DFT results

Calculations on interstitial H near the interface of orthorhombic Hf0.5Zr0.5O2(100) on amorphous SiO2 (1.8 Å into the amorphous SiO2 from interface 1, bonded to 1 O at charge +1, bonded to 1 Si at charge -1) with hybrid DFT (HSE06) (remark: one site in one model; a metastable level; the H stays a proton, with its electrons on the stack's own atoms; its depth differs with its charge; this method missed its lab check; includes rebonding) yield a vertical level above valence band of orthorhombic Hf0.5Zr0.5O2 (charge 0 to +1) of 3.02 eV, a relaxation energy after the vertical transition (charge 0 to +1) of 2.49 eV and a mass-weighted displacement ΔQ between the charge states (+1/0) of 8.3 amu^½ Å.

Calculations on an interface-adjacent O vacancy for o-Hf0.5Zr0.5O2(100) on a-Al2O3 (interface 1 + 2.1 Å into o-Hf0.5Zr0.5O2, 2 hafnium + 1 zirconium neighbours) with hybrid DFT (HSE06) (remark: one site in one model; this method missed its lab check) yield a vertical level above valence band of orthorhombic Hf0.5Zr0.5O2 (charge +1 to 0) of 5.43 eV, a relaxation energy after the vertical transition (charge +1 to 0) of 0.99 eV, a vertical level above valence band of orthorhombic Hf0.5Zr0.5O2 (charge 0 to +1) of 3.35 eV, a relaxation energy after the vertical transition (charge 0 to +1) of 1.09 eV and a mass-weighted displacement ΔQ between the charge states (+1/0) of 3.4 amu^½ Å.